Hf2Si3C5 (R3m); DFT (PBE); lowest optical phonon frequency at Γ (imaginary shown as negative) 11.41 1/cm
GeSb2S4 (R3m), under an applied pressure of 6 GPa; rVV10; lowest optical phonon frequency at Γ (imaginary shown as negative) 57.92 1/cm
2H-WS2 (P63/mmc), +1.5% biaxial strain in the (0001) plane; r2SCAN+rVV10; lowest optical phonon frequency at Γ (imaginary shown as negative) 24.50 1/cm
Sn3PtS8 (R-3m), biaxially strained by +0.8% in the (0001) plane; vdW-DF; lowest optical phonon frequency at Γ (imaginary shown as negative) 65.56 1/cm